First-principles data

We ran r2SCAN-D4//ωB97X-D3(BJ) on the gas-phase dissociation TiOCl2 → TiCl2 + O (remark: not checked against measurements) and found that its bond dissociation energy at 0 K is 6.85 eV.
When the gas-phase dissociation MoCp2H → MoCpH + Cp is calculated with r2SCAN-D4//ωB97X-D3(BJ) (remark: not checked against measurements; a ground state's spin is unsure), the bond dissociation energy at 0 K is 4.82 eV.
When the gas-phase dissociation GaMe3(CO) → GaMe2(CO) + CH3 is calculated with CCSD(T)//ωB97X-D3(BJ) (remark: not checked against measurements), the bond dissociation energy at 0 K is 3.10 eV.
When the gas-phase dissociation PGMEA → CH3OCH2C(CH3)OC(O)CH3 + H (parent molecule: 1-methoxy-2-propyl acetate) is calculated with B2GP-PLYP-D3(BJ)//ωB97X-D3(BJ) (remark: not checked against measurements), the bond dissociation energy at 0 K is 4.11 eV.
We ran r2SCAN-D4//ωB97X-D3(BJ) on the separation of gas-phase Fe(O2CH) into neutral Fe and O2CH fragments (remark: not checked against measurements; a ground state's spin is unsure) and found that its bond dissociation energy at 0 K is 3.82 eV.
When the gas-phase dissociation ZrCpF → ZrCp + F is calculated with B2GP-PLYP-D3(BJ)//ωB97X-D3(BJ) (remark: not checked against measurements; a ground state's spin is unsure), the bond dissociation energy at 0 K is 7.04 eV.
We ran ωB97M-V//ωB97X-D3(BJ) on the gas-phase dissociation InMe(nBu) → InMe + nBu (remark: not checked against measurements) and found that its bond dissociation energy at 0 K is 0.94 eV.
We ran PBE0-D3(BJ)//ωB97X-D3(BJ) on the gas-phase dissociation AsMe2(SMe) → AsMe(SMe) + CH3 (remark: not checked against measurements) and found that its bond dissociation energy at 0 K is 2.50 eV.
When the gas-phase dissociation GeF3 → GeF2 + F is calculated with PBE0-D3(BJ)//ωB97X-D3(BJ) (remark: not checked against measurements), the bond dissociation energy at 0 K is 2.85 eV.
When the gas-phase dissociation TiCl4(OMe2) → TiCl3(OMe2) + Cl is calculated with PBE0-D3(BJ)//ωB97X-D3(BJ) (remark: not checked against measurements), the bond dissociation energy at 0 K is 3.04 eV.
We ran B2GP-PLYP-D3(BJ)//ωB97X-D3(BJ) on the gas-phase dissociation Ru(OMe)2 → Ru(OMe) + OCH3 (remark: not checked against measurements) and found that its bond dissociation energy at 0 K is 3.51 eV.
We ran B2GP-PLYP-D3(BJ)//ωB97X-D3(BJ) on the dissociation of GeHFCl into GeFCl and H in the gas phase (remark: not checked against measurements) and found that its bond dissociation energy at 0 K is 1.11 eV.
We ran r2SCAN-D4//ωB97X-D3(BJ) on the gas-phase dissociation As(CF3)3 → As(CF3)2 + CF3 (remark: not checked against measurements) and found that its bond dissociation energy at 0 K is 2.46 eV.
We ran ωB97M-V//ωB97X-D3(BJ) on the gas-phase dissociation C2F5CH=CH2 → CH2CHCF2CF2 + F (parent molecule: 3,3,4,4,4-pentafluoro-1-butene) (remark: not checked against measurements) and found that its bond dissociation energy at 0 K is 5.40 eV.
When the gas-phase dissociation n-Si4H10 → SiH3SiH2SiH2SiH2 + H (parent molecule: tetrasilane) is calculated with ωB97M-V//ωB97X-D3(BJ) (remark: not checked against measurements), the bond dissociation energy at 0 K is 3.77 eV.
We ran CCSD(T)//ωB97X-D3(BJ) on the dissociation of SnH3(SiH3) into SnH2(SiH3) and H in the gas phase (remark: not checked against measurements) and found that its bond dissociation energy at 0 K is 3.14 eV.